Computed values

crystal; symmetry; method; result
V3O6(AsO4); P-4m2; r2SCAN+rVV10; "modulus of elasticity in shear 40.4 GPa; Young's modulus E 101 GPa; Poisson ratio (ν) 0.25; volumetric mass density 3.73 g/cm^3; K 46.5 GPa; AU 2.9"
Hf2Ni6Ge; P-3m1; r2SCAN; "reflectivity for light of wavelength 450 nm 55 %; reflectivity for light of wavelength 550 nm 60 %; reflectivity for light of wavelength 633 nm 61 %; reflectivity for light of wavelength 650 nm 62 %"
SrAgHg2F8; I-4m2; r2SCAN; "NN Ag–F separation 2.37 Å; NN Hg–F separation 2.40 Å; NN Sr–F separation 2.47 Å"
PmMo3(BO3)4; R32; r2SCAN+U shifted to the HSE06 gap; "RI at 589 nm (polarization ⊥ c) 2.03; refractive index along the c axis at 589 nm 1.96"